First-principles data

NbW in P42/mmc, at the lattice parameters of WMo by DFT-PBEsol → DOS near EF (about ±0.2 eV) 0.903 states/eV per atom
face-centered cubic Ir, under uniaxial strain of +0.8% in the [110] direction by HISS → DOS near EF (about ±0.2 eV) 0.643 states/eV per atom, Fermi velocity averaged over the Fermi surface 10.17 10⁵ m/s
AlPdRhZr in I-4m2 by DFT-HSE06 → DOS near EF (about ±0.2 eV) 0.190 states/eV per atom, Fermi velocity averaged over the Fermi surface 3.819 10⁵ m/s
AlMo2W in P42/mmc by DFT-PBEsol → DOS near EF (about ±0.2 eV) 0.438 states/eV per atom, polycrystalline shear modulus in the Voigt-Reuss-Hill approximation 137.2 GPa, Young's modulus (Voigt–Reuss–Hill average) 347.7 GPa, elastic constant C11 477.5 GPa, elastic constant C12 140.6 GPa, elastic constant C13 127.1 GPa
CuGe2La2Pd in P-6m2, under uniaxial strain of +0.8% in the [1-100] direction by DFT (LDA) → DOS near EF (about ±0.2 eV) 0.617 states/eV per atom
NiTi4Zn in P4/mmm by LAK → DOS near EF (about ±0.2 eV) 0.687 states/eV per atom
GaGePt in F-43m, at the lattice parameters of CoGaGe by HISS → DOS near EF (about ±0.2 eV) 0.245 states/eV per atom, Fermi velocity averaged over the Fermi surface 12.04 10⁵ m/s
Ba2Cu in P-3m1 by DFT-PBEsol → DOS near EF (about ±0.2 eV) 0.894 states/eV per atom, Fermi velocity averaged over the Fermi surface 3.878 10⁵ m/s, Drude plasma energy ħω_p averaged over directions 3.058 eV, free-carrier plasma energy in the ab plane 3.080 eV, bare c-axis plasma frequency ωp,c 3.014 eV, ρ × λ (directional average) 23.12 10⁻¹⁶ Ω m²